Simulation summary

TiSi2 in Cmcm, free-standing 1.36 nm diameter [100] nanowire, 36 atoms per repeat, as Ti12Si24, 300 K, current along the wire, by projection on atomic spheres by r2SCAN (remark: magnetic here, unlike the bulk, perhaps spuriously; functionals differ widely on its moments; its moments gain little, and may vanish with more k-points) → ballistic conductance projected onto the under-coordinated atoms, normalised to the total 71.0 %